Q: What does DFT (r2SCAN) give for YNbF6 [Imm2]?
A: The net spin moment is 0.00 μB/atom.

Q: What does DFT (r2SCAN) give for intermetallic Pa2TcGa [Fm-3m, cubic]?
A: The net spin moment is 0.00 μB/atom.

Q: What does r²SCAN+rVV10 give for Ga2Te5 [I4/m]?
A: The net spin moment is 0.00 μB/atom.

Q: What does DFT (r2SCAN) give for the thallium indium tantalum sulfide Tl2InTaS5 [Pnma, orthorhombic]?
A: The net spin moment is 0.00 μB/atom.

Q: What does DFT (r2SCAN) give for Na5PI2 [R-3m]?
A: The net spin moment is 0.00 μB/atom.

Q: What does DFT (r2SCAN) give for Nb4V3Mn11 [P-3m1] (remark: the magnetic order is undecided)?
A: The net spin moment is 0.23 μB/atom.

Task: estimate the DFT (r2SCAN) result for W9C [Pmn21].
Answer: net spin moment 0.00 μB/atom

Q: What does HSE06+D3 give for Re(NH3)2O(OH)2·2H2O [C2, monoclinic] (remark: the magnetic order is undecided)?
A: The net spin moment is 0.00 μB/atom.

Task: estimate the DFT (r2SCAN) result for the scandium titanium nitride Sc4TiN5 [I4/mmm, tetragonal].
Answer: net spin moment 0.00 μB/atom

Q: What does DFT (r2SCAN) give for the aluminum tungsten oxide Al3WO6 [R32, rhombohedral]?
A: The net spin moment is 0.00 μB/atom.

Task: estimate the DFT (r2SCAN) result for the barium nickel iron nitride BaNi2Fe2N4 [Pm, monoclinic].
Answer: net spin moment 0.38 μB/atom

Q: What does r²SCAN+rVV10 give for the hafnium telluride Hf3Te5 [R-3m, rhombohedral]?
A: The net spin moment is 0.00 μB/atom.

Task: estimate the DFT (r2SCAN) result for N2OTa2 [Pbca, orthorhombic].
Answer: net spin moment 0.00 μB/atom

Task: estimate the DFT (r2SCAN) result for the magnesium platinum fluoride Mg3Pt5F24 [R-3, rhombohedral].
Answer: net spin moment 0.06 μB/atom

Q: What does r²SCAN+rVV10 give for the bismuth tungsten oxide Bi2WO7 [P2, monoclinic]?
A: The net spin moment is 0.00 μB/atom.

Task: estimate the DFT (r2SCAN) result for the scandium vanadium germanide ScV2Ge [I41/amd, tetragonal].
Answer: net spin moment 0.00 μB/atom

Task: estimate the DFT (r2SCAN) result for O4RuSi [P-421m, tetragonal].
Answer: net spin moment 0.00 μB/atom

Task: estimate the DFT (r2SCAN) result for α-potassium aluminum hydride.
Answer: net spin moment 0.00 μB/atom

Task: estimate the DFT (r2SCAN) result for the aluminum titanium tantalum nitride AlTiTaN4 [P4122, tetragonal].
Answer: net spin moment 0.00 μB/atom

Q: What does r²SCANh give for the cesium bismuth copper sulfide Cs3Bi2CuS5 [P2/c, monoclinic]?
A: The net spin moment is 0.00 μB/atom.

Task: estimate the DFT (r2SCAN) result for NiGe [P213].
Answer: net spin moment 0.00 μB/atom

Task: estimate the r²SCAN+rVV10 result for AsC3Sb5 [R-3m, rhombohedral].
Answer: net spin moment 0.00 μB/atom

Q: What does DFT (r2SCAN) give for the barium tin nitride Ba3Sn3N4 [P21/c, monoclinic]?
A: The net spin moment is 0.00 μB/atom.

Task: estimate the PBE0 result for Hf3LiLuO16Si4 [P1, triclinic].
Answer: net spin moment 0.00 μB/atom